Simulation summary

GFN1-xTB (tight binding) run on type-VIII clathrate Si, +3.6% uniaxial strain along [001] finished: energy relative to the unstrained cell = 8.644 meV/atom, uniaxial stress, positive in tension = 3.245 GPa
WC run on NiO2, sheet, +1.5% biaxial strain in its plane finished: energy relative to the unstrained cell = 5.851 meV/atom, mean in-plane stress, positive in tension = 2.737 N/m
PBE run on Pb₂WMoO₈ (I-4, No. 82), +3% biaxial strain in the (100) plane, other dimensions held finished: energy relative to the unstrained cell = 9.601 meV/atom, mean in-plane stress, positive in tension = 3.130 GPa
SevenNet-l3i5 (machine-learned potential) run on NbVW2 (P2/m), +2.4% uniaxial strain along [010] finished: energy relative to the unstrained cell = 4.082 meV/atom, uniaxial stress, positive in tension = 3.520 GPa
PBEsol run on NaBiF₂Br₂ (P4mm, No. 99), +2% biaxial strain in the (001) plane, other dimensions held finished: energy relative to the unstrained cell = 5.157 meV/atom, mean in-plane stress, positive in tension = 2.012 GPa
PBEsol run on TaNb3As2Bi2 (Pmm2), +1.5% uniaxial strain along [001] finished: energy relative to the unstrained cell = 1.714 meV/atom, uniaxial stress, positive in tension = 1.855 GPa
PBEsol run on GeSi5 (C2/m), +3.6% biaxial strain in the (100) plane finished: energy relative to the unstrained cell = 26.97 meV/atom, mean in-plane stress, positive in tension = 5.650 GPa
PET-OMAD-S (machine-learned potential) run on merenskyite (PdTe₂), +1.12% shear strain between [1-100] and [0001] finished: energy relative to the unstrained cell = 0.298 meV/atom, shear stress = 0.344 GPa
PET-OMAD-S (machine-learned potential) run on zincblende ZnS, +2.4% biaxial strain in the (001) plane, other dimensions held finished: energy relative to the unstrained cell = 10.85 meV/atom, mean in-plane stress, positive in tension = 3.581 GPa
SevenNet-0 (machine-learned potential) run on Eu₃GaO (Pm-3m, No. 221), +1.5% uniaxial strain along [111] finished: energy relative to the unstrained cell = 1.028 meV/atom, uniaxial stress, positive in tension = 0.897 GPa
PBE run on InGaSnO5 (P2/m), -4.5% biaxial strain in the (001) plane, other dimensions held finished: energy relative to the unstrained cell = 63.77 meV/atom, mean in-plane stress, positive in tension = -18.02 GPa
PBEsol run on LiLaSb₂ (P4/nmm, No. 129), -2.25% biaxial strain in the (001) plane, other dimensions held finished: energy relative to the unstrained cell = 12.93 meV/atom, mean in-plane stress, positive in tension = -3.849 GPa
MACE-MPA-0+D3(BJ) (machine-learned potential) run on FeOCl-type ZrNBr, +0.8% biaxial strain in the (001) plane finished: energy relative to the unstrained cell = 1.396 meV/atom, mean in-plane stress, positive in tension = 1.313 GPa
MACE-MPA-0 (machine-learned potential) run on Hf₄CrN₅ (I4/m, No. 87), -3% biaxial strain in the (001) plane, other dimensions held finished: energy relative to the unstrained cell = 40.41 meV/atom, mean in-plane stress, positive in tension = -21.78 GPa
rev-vdW-DF2 run on Cu2WS4, sheet, +1% biaxial strain in its plane finished: energy relative to the unstrained cell = 1.580 meV/atom, mean in-plane stress, positive in tension = 0.588 N/m
PBE run on TiSnSe₄, isolated sheet, +4.8% biaxial strain in its plane finished: energy relative to the unstrained cell = 35.48 meV/atom, mean in-plane stress, positive in tension = 2.707 N/m
vdW-DF-cx run on WMoTe₄ (P-6m2, No. 187), +0.8% uniaxial strain along [1-100] finished: energy relative to the unstrained cell = 0.748 meV/atom, uniaxial stress, positive in tension = 1.158 GPa
Tersoff (force field) run on SiGe (Pmm2, No. 25), -1.5% biaxial strain in the (001) plane finished: energy relative to the unstrained cell = 4.592 meV/atom, mean in-plane stress, positive in tension = -2.333 GPa
PBE run on MgZnTe2 (P-4m2), +1% biaxial strain in the (001) plane finished: energy relative to the unstrained cell = 0.835 meV/atom, mean in-plane stress, positive in tension = 0.459 GPa
PBEsol run on HgS (P63mc), +2.25% biaxial strain in the (0001) plane finished: energy relative to the unstrained cell = 7.564 meV/atom, mean in-plane stress, positive in tension = 2.145 GPa
Tersoff (force field) run on SiO₂ (Pna2₁, No. 33), -2.25% uniaxial strain along [001] finished: energy relative to the unstrained cell = 2.275 meV/atom, uniaxial stress, positive in tension = -2.024 GPa
PET-MAD-S 1.6 (machine-learned potential) run on Ga₃Al₄PAs₆ (Cm, No. 8), -1% biaxial strain in the (100) plane finished: energy relative to the unstrained cell = 2.173 meV/atom, mean in-plane stress, positive in tension = -1.561 GPa
PET-MAD-S 1.6 (machine-learned potential) run on Ni₃Al₅ (P4/mmm, No. 123), +2% biaxial strain in the (001) plane, other dimensions held finished: energy relative to the unstrained cell = 8.086 meV/atom, mean in-plane stress, positive in tension = 4.848 GPa
MACE-MPA-0 (machine-learned potential) run on Ti4SeS7, sheet, -1.5% uniaxial strain along a shortest lattice vector finished: energy relative to the unstrained cell = 1.993 meV/atom, uniaxial stress, positive in tension = -1.245 N/m
PBE+D3(BJ) run on W₃MoS₄Se₄ (Cm, No. 8), +1.5% shear strain between [001] and [010] finished: energy relative to the unstrained cell = 1.145 meV/atom, shear stress = 1.315 GPa
PBEsol run on Sc₂AlN₃ (C2/m, No. 12), -4.5% uniaxial strain along [100], other dimensions held (remark: doubtful) finished: energy relative to the unstrained cell = 33.03 meV/atom
PET-OMat-S (machine-learned potential) run on Hf₂ZrTiN₄ (Cm, No. 8), -1.6% biaxial strain in the (001) plane finished: energy relative to the unstrained cell = 9.041 meV/atom, mean in-plane stress, positive in tension = -8.195 GPa
MACE-MPA-0 (machine-learned potential) run on TiWCo₄ (F-43m, No. 216), +1.5% biaxial strain in the (111) plane finished: energy relative to the unstrained cell = 5.592 meV/atom, mean in-plane stress, positive in tension = 4.760 GPa
MACE-MPA-0 (machine-learned potential) run on Sr₂HfRuO₆ (C2/m, No. 12), +1.5% biaxial strain in the (001) plane finished: energy relative to the unstrained cell = 4.221 meV/atom, mean in-plane stress, positive in tension = 3.396 GPa
rVV10 run on Ge₂TeSe (Pmc2₁, No. 26), +1.2% biaxial strain in the (001) plane finished: energy relative to the unstrained cell = 1.827 meV/atom, mean in-plane stress, positive in tension = 0.862 GPa
PET-OMat-S (machine-learned potential) run on HfZr₃Ti₂N₆ (Cm, No. 8), -0.5% biaxial strain in the (001) plane finished: energy relative to the unstrained cell = 0.879 meV/atom, mean in-plane stress, positive in tension = -2.465 GPa
PBE+D3(BJ) run on zincblende AlAs, -1.5% biaxial strain in the (001) plane finished: energy relative to the unstrained cell = 3.600 meV/atom, mean in-plane stress, positive in tension = -1.712 GPa